DFT results

According to DD-r2SCAN, a Mn_Hf center in monoclinic HfO2 (P2_1/c) (μ_tot(q = +1) = 4 μB, μ_tot(q = 0) = 3 μB) (remark: the spin is unsure; the host also self-traps holes; such values missed their lab check) has an E_abs for hole photoemission to the valence band from q = +1 (vertical) of 2.29 eV.